Task: estimate the r2SCAN+rVV10 result for K₂AlCl₄F in P4/mmm.
Answer: me* (DOS) 0.51 m0, CB effective density of states at 300 K 9.1e+18 cm^-3, gap to the next-higher conduction band 1.40 eV, hole effective mass 1.6 m0, hole density-of-states effective mass 1.9 m0 and valence band effective density of states Nv at 300 K 6.7e+19 cm^-3

Q: What does r2SCAN+rVV10 give for RbSnClF₂ in Cm?
A: The me* (DOS) is 1.0 m0, the CB effective density of states at 300 K is 2.5e+19 cm^-3, the gap to the next-higher conduction band is 1.86 eV, the hole effective mass is 2.0 m0, the hole density-of-states effective mass is 2.3 m0 and the valence band effective density of states Nv at 300 K is 8.7e+19 cm^-3.

Q: What does DFT-r2SCAN give for Ba3Si2 in P43212?
A: The me* (DOS) is 4.6 m0, the CB effective density of states at 300 K is 2.5e+20 cm^-3, the gap to the next-higher conduction band is 0.00 eV, the hole effective mass is 2.0 m0, the hole density-of-states effective mass is 4.3 m0 and the valence band effective density of states Nv at 300 K is 2.3e+20 cm^-3.

Q: What does DFT-r2SCAN give for Sr₆MnN₅ in P6₃/mcm?
A: The me* (DOS) is 6.1 m0, the CB effective density of states at 300 K is 3.7e+20 cm^-3, the energy distance to the next-lowest conduction band with the same spin orientation is 0.00 eV, the hole effective mass is 31 m0, the hole density-of-states effective mass is 12 m0 and the valence band effective density of states Nv at 300 K is 1.1e+21 cm^-3.